Computed values

## bulk self-diffusion of molybdenum
r2SCAN results
remark: this method missed its lab check
migration barrier of the Mo vacancy: 1.35 eV
migration barrier of the Mo self-interstitial: 0.04 eV